First-principles data

r2SCAN+rVV10 gives Na2PtBr5 (Cmcm) an avg. Bader charge (Na) of 0.87 e, an avg. Bader charge (Pt) of 0.54 e and an avg. Bader charge (Br) of -0.46 e.